With HSE06, we obtain for Os replacing Mg (OsMg) in B1 MgO (charge -1, spin 1/2, about D4h symmetry, nucleus: Mg with 6 O at 2.08 to 2.13 Å, 2.94 Å from the atom with the most spin, mean of 4 alike) (remark: the isotropic part lacks core polarization) a ²⁵Mg HFC principal component A<sub>ii</sub> (smallest in magnitude) of -0.14 MHz, an intermediate-magnitude principal value of the ²⁵Mg hyperfine tensor of -0.18 MHz and a ²⁵Mg HFC principal component A<sub>ii</sub> (largest in magnitude) of -0.56 MHz.